Computed values

amorphous InGaZnO4 of low density (5.24 g/cm³), O atom (bonded to 1 In, 1 Ga and 1 Zn at 1.87 to 2.12 Å), defect-free, quenched sample 1
functional: LAK on r2SCAN geometries
remark: such values missed their lab check; a learned potential made the glass
¹⁷O NMR quadrupolar coupling parameter C_Q: 4.28 MHz